MACE-MPA-0+D3(BJ) (machine-learned potential) predicts that La2BiAlO6 (space group I4/m) (remark: without LO-TO splitting) has an ω_max(Γ) of 679 cm⁻¹.